Computed values

sublimation 1/2 Al2(OtBu)2(Me)2Cl2(s) → AlC5ClH12O(g), molecular crystal, space group P21/c, 2 formula units per primitive cell, hypothetical packing copied from the Ga analogue
functional: r2SCAN+rVV10//rev-vdW-DF2
remark: the same calculation in rev-vdW-DF2 missed its lab check on differences between like compounds
static sublimation energy (no vibrations): 199.6 kJ/mol
sublimation enthalpy at 298 K (estimated as the static energy minus 2RT): 194.7 kJ/mol

the sublimation Mo2Cl10(s) → Mo2Cl10(g), molecular crystal, space group C2/m, 3 formula units per primitive cell
functional: r2SCAN-D4//rev-vdW-DF2
remark: the same calculation in rev-vdW-DF2 missed its lab check on differences between like compounds; the crystal's electronic state is unsure
static sublimation energy (no vibrations): 110.7 kJ/mol
sublimation enthalpy at 298 K: 105.8 kJ/mol
D4 dispersion part of the static sublimation energy: 73.4 kJ/mol

solid Hf(C12H26N2O2)(OiPr)2 (C12H26N2O2 has SMILES CN(CCN(C)CC(C)(C)[O-])CC(C)(C)[O-]), molecular crystal, space group P-1, 2 formula units per primitive cell, hypothetical packing copied from the Ti analogue
functional: rev-vdW-DF2
remark: this method missed its lab check on differences between like compounds; this functional's sublimation energies depend on the pseudopotentials
static sublimation energy (no vibrations): 123.9 kJ/mol
sublimation enthalpy at 298 K (estimated as the static energy minus 2RT): 118.9 kJ/mol
energy to separate the crystal into unrelaxed molecules: 129.4 kJ/mol
energy change of a free molecule on relaxing from its shape in the crystal: -5.5 kJ/mol

Ga(NH3)Cl3(s), molecular crystal, space group Pbca, 8 formula units per primitive cell, hypothetical packing copied from the Al analogue
functional: PBE0-D4//rev-vdW-DF2
remark: the same calculation in rev-vdW-DF2 missed its lab check on differences between like compounds; a free molecule has an imaginary mode
static sublimation energy (no vibrations): 118.9 kJ/mol
sublimation enthalpy at 298 K: 113.9 kJ/mol
D4 dispersion part of the static sublimation energy: 66.0 kJ/mol

solid W(C12H18)(CO)3 (C12H18 has SMILES Cc1c(C)c(C)c(C)c(C)c1C), molecular crystal, space group Pbca, 8 formula units per primitive cell, hypothetical packing copied from the Cr analogue
functional: PBE0-D4//rev-vdW-DF2
remark: the same calculation in rev-vdW-DF2 missed its lab check on differences between like compounds
static sublimation energy (no vibrations): 119.0 kJ/mol
sublimation enthalpy at 298 K (estimated as the static energy minus 2RT): 114.0 kJ/mol
D4 dispersion part of the static sublimation energy: 109.2 kJ/mol

the sublimation 1/2 Ga2(C2H7N2)2(Me)4(s) → GaC4H13N2(g) (C2H7N2 has SMILES CN(C)[NH-]), molecular crystal, space group P-1, 1 formula unit per primitive cell
functional: rev-vdW-DF2
remark: this method missed its lab check on differences between like compounds; this functional's sublimation energies depend on the pseudopotentials
static sublimation energy (no vibrations): 134.4 kJ/mol
sublimation enthalpy at 298 K: 126.7 kJ/mol

solid Ti(C5Me5)(C3H3N2)3 (C3H3N2 has SMILES c1cn[n-]c1), molecular crystal, space group C2/c, 4 formula units per primitive cell
functional: r2SCAN-D4//rev-vdW-DF2
remark: the same calculation in rev-vdW-DF2 missed its lab check on differences between like compounds
static sublimation energy (no vibrations): 131.8 kJ/mol
sublimation enthalpy at 298 K (estimated as the static energy minus 2RT): 126.9 kJ/mol
D4 dispersion part of the static sublimation energy: 84.2 kJ/mol

the sublimation 1/2 Ga2(C6H14NO)2(Me)4(s) → GaC8H20NO(g) (C6H14NO has SMILES CNCC(C)(C)C[O-]), molecular crystal, space group P21/c, 2 formula units per primitive cell, hypothetical packing copied from the Al analogue
functional: r2SCAN-D4//rev-vdW-DF2
remark: the same calculation in rev-vdW-DF2 missed its lab check on differences between like compounds
static sublimation energy (no vibrations): 105.1 kJ/mol
sublimation enthalpy at 298 K (estimated as the static energy minus 2RT): 100.2 kJ/mol

solid Cu(C11H19O2)(C8H18Si2) (C11H19O2 has SMILES CC(C)CC(=O)C=C([O-])C(C)(C)C, C8H18Si2 has SMILES C[Si](C)(C)C#C[Si](C)(C)C), molecular crystal, space group P21/c, 4 formula units per primitive cell
functional: r2SCAN-D4//rev-vdW-DF2
remark: the same calculation in rev-vdW-DF2 missed its lab check on differences between like compounds
static sublimation energy (no vibrations): 129.4 kJ/mol
sublimation enthalpy at 298 K: 125.5 kJ/mol
D4 dispersion part of the static sublimation energy: 93.2 kJ/mol

sublimation Zn2(C9H18NO)2(Et)2(s) → Zn2(C9H18NO)2(Et)2(g) (C9H18NO has SMILES CC1(C)CCCC(C)(C)N1[O-]), molecular crystal, space group C2/c, 2 formula units per primitive cell
functional: rev-vdW-DF2
remark: this method missed its lab check on differences between like compounds; this functional's sublimation energies depend on the pseudopotentials
static sublimation energy (no vibrations): 149.9 kJ/mol
sublimation enthalpy at 298 K (estimated as the static energy minus 2RT): 145.0 kJ/mol
energy to separate the crystal into unrelaxed molecules: 154.0 kJ/mol
energy change of a free molecule on relaxing from its shape in the crystal: -4.0 kJ/mol

sublimation Al2(tBu)4(CH5N2)2(s) → Al2(tBu)4(CH5N2)2(g) (CH5N2 has SMILES C[N-]N), molecular crystal, space group P21/c, 2 formula units per primitive cell, an ordered model of a disordered crystal
functional: PBE0-D4//rev-vdW-DF2
remark: the same calculation in rev-vdW-DF2 missed its lab check on differences between like compounds
static sublimation energy (no vibrations): 104.0 kJ/mol
sublimation enthalpy at 298 K (estimated as the static energy minus 2RT): 99.0 kJ/mol
D4 dispersion part of the static sublimation energy: 122.5 kJ/mol

solid C12H26Br2GeN2 (SMILES CC1C(C)[N](C(C)(C)C)[Ge]([Br])([Br])[N]1C(C)(C)C), molecular crystal, space group P21/c, 4 formula units per primitive cell, hypothetical packing copied from the Si analogue, an ordered model of a disordered crystal
functional: PBE0-D4//rev-vdW-DF2
remark: the same calculation in rev-vdW-DF2 missed its lab check on differences between like compounds
static sublimation energy (no vibrations): 86.3 kJ/mol
sublimation enthalpy at 298 K (estimated as the static energy minus 2RT): 81.3 kJ/mol
D4 dispersion part of the static sublimation energy: 97.1 kJ/mol

solid Ti(C14H18Si2)(NEt2)2 (C14H18Si2 has SMILES C[Si]1(C)c2ccc[c-]2[Si](C)(C)c2ccc[c-]21), molecular crystal, space group P21/c, 4 formula units per primitive cell, hypothetical packing copied from the Zr analogue
functional: r2SCAN+rVV10//rev-vdW-DF2
remark: the same calculation in rev-vdW-DF2 missed its lab check on differences between like compounds; the molecule's bonding changes as it leaves the crystal
static sublimation energy (no vibrations): 123.1 kJ/mol
sublimation enthalpy at 298 K (estimated as the static energy minus 2RT): 118.1 kJ/mol

sublimation 1/2 Al2(C7H10F6NO2)2(Me)4(s) → AlC9F6H16NO2(g) (C7H10F6NO2 has SMILES COCCNCC([O-])(C(F)(F)F)C(F)(F)F), molecular crystal, space group P21/c, 2 formula units per primitive cell, hypothetical packing copied from the In analogue
functional: PBE0-D4//rev-vdW-DF2
remark: the same calculation in rev-vdW-DF2 missed its lab check on differences between like compounds
static sublimation energy (no vibrations): 89.2 kJ/mol
sublimation enthalpy at 298 K: 82.3 kJ/mol

the sublimation 1/2 Zn2(C5Me5)2(s) → ZnC10H15(g), molecular crystal, space group P-1, 2 formula units per primitive cell
functional: rev-vdW-DF2
remark: this method missed its lab check on differences between like compounds; this functional's sublimation energies depend on the pseudopotentials
static sublimation energy (no vibrations): 218.3 kJ/mol
sublimation enthalpy at 298 K: 212.6 kJ/mol

solid La(C13H23)3 (C13H23 has SMILES C=C(C=C([CH2-])C(C)(C)C)C(C)(C)C), molecular crystal, space group P-1, 2 formula units per primitive cell
functional: PBE0-D4//rev-vdW-DF2
remark: the same calculation in rev-vdW-DF2 missed its lab check on differences between like compounds
static sublimation energy (no vibrations): 136.0 kJ/mol
sublimation enthalpy at 298 K (estimated as the static energy minus 2RT): 131.0 kJ/mol
D4 dispersion part of the static sublimation energy: 167.6 kJ/mol

the sublimation 1/2 In2(C7H17N2O)2(Me)4(s) → InC9H23N2O(g) (C7H17N2O has SMILES CN(C)CC([O-])CN(C)C), molecular crystal, space group P-1, 1 formula unit per primitive cell, an ordered model of a disordered crystal
functional: r2SCAN+rVV10//rev-vdW-DF2
remark: the same calculation in rev-vdW-DF2 missed its lab check on differences between like compounds
static sublimation energy (no vibrations): 171.0 kJ/mol
sublimation enthalpy at 298 K: 166.4 kJ/mol

solid Hf(C16H20)(BH4)2 (C16H20 has SMILES CC(C)(c1ccc[cH-]1)C(C)(C)c1ccc[cH-]1), molecular crystal, space group P-1, 2 formula units per primitive cell, hypothetical packing copied from the Zr analogue
functional: r2SCAN+rVV10//rev-vdW-DF2
remark: the same calculation in rev-vdW-DF2 missed its lab check on differences between like compounds
static sublimation energy (no vibrations): 134.2 kJ/mol
sublimation enthalpy at 298 K (estimated as the static energy minus 2RT): 129.2 kJ/mol

sublimation In2(C7H8NO)2(Me)4(s) → In2(C7H8NO)2(Me)4(g) (C7H8NO has SMILES CC([O-])c1ccccn1), molecular crystal, space group P2/c, 2 formula units per primitive cell, hypothetical packing copied from the Ga analogue
functional: rev-vdW-DF2
remark: this method missed its lab check on differences between like compounds; this functional's sublimation energies depend on the pseudopotentials
static sublimation energy (no vibrations): 159.2 kJ/mol
sublimation enthalpy at 298 K (estimated as the static energy minus 2RT): 154.2 kJ/mol
energy to separate the crystal into unrelaxed molecules: 165.5 kJ/mol
energy change of a free molecule on relaxing from its shape in the crystal: -6.3 kJ/mol

solid Ba(C14H23)2(thf) (C14H23 has SMILES CC(C)c1cc(C(C)C)c(C(C)C)[cH-]1), molecular crystal, space group C2/c, 2 formula units per primitive cell, hypothetical packing copied from the Sr analogue
functional: r2SCAN-D4//rev-vdW-DF2
remark: the same calculation in rev-vdW-DF2 missed its lab check on differences between like compounds
static sublimation energy (no vibrations): 162.7 kJ/mol
sublimation enthalpy at 298 K (estimated as the static energy minus 2RT): 157.8 kJ/mol
D4 dispersion part of the static sublimation energy: 106.0 kJ/mol

solid Zn(C11H22N2OPS)2 (C11H22N2OPS has SMILES CC(C)P([S-])(=NC(=O)N1CCCC1)C(C)C), molecular crystal, space group P-1, 2 formula units per primitive cell
functional: PBE0-D4//rev-vdW-DF2
remark: the same calculation in rev-vdW-DF2 missed its lab check on differences between like compounds
static sublimation energy (no vibrations): 175.3 kJ/mol
sublimation enthalpy at 298 K: 170.7 kJ/mol
D4 dispersion part of the static sublimation energy: 202.3 kJ/mol

solid Ti(C13H28N3)(C5H5)2 (C13H28N3 has SMILES CC(C)N=C([N-]C(C)C)N(C(C)C)C(C)C), molecular crystal, space group P21/c, 4 formula units per primitive cell
functional: PBE0-D4//rev-vdW-DF2
remark: the same calculation in rev-vdW-DF2 missed its lab check on differences between like compounds
static sublimation energy (no vibrations): 115.0 kJ/mol
sublimation enthalpy at 298 K (estimated as the static energy minus 2RT): 110.0 kJ/mol
D4 dispersion part of the static sublimation energy: 133.5 kJ/mol

sublimation 1/2 Ga2(C6H14NO)2(tBu)4(s) → GaC14H32NO(g) (C6H14NO has SMILES CC(C)(C)NCC[O-]), molecular crystal, space group P21/c, 2 formula units per primitive cell
functional: PBE0-D4//rev-vdW-DF2
remark: the same calculation in rev-vdW-DF2 missed its lab check on differences between like compounds
static sublimation energy (no vibrations): 92.1 kJ/mol
sublimation enthalpy at 298 K (estimated as the static energy minus 2RT): 87.1 kJ/mol

the sublimation In2(C8H18As)2(Et)4(s) → In2(C8H18As)2(Et)4(g) (C8H18As has SMILES CC(C)(C)[As-]C(C)(C)C), molecular crystal, space group P2/c, 2 formula units per primitive cell
functional: PBE0-D4//rev-vdW-DF2
remark: the same calculation in rev-vdW-DF2 missed its lab check on differences between like compounds
static sublimation energy (no vibrations): 127.8 kJ/mol
sublimation enthalpy at 298 K (estimated as the static energy minus 2RT): 122.8 kJ/mol
D4 dispersion part of the static sublimation energy: 153.7 kJ/mol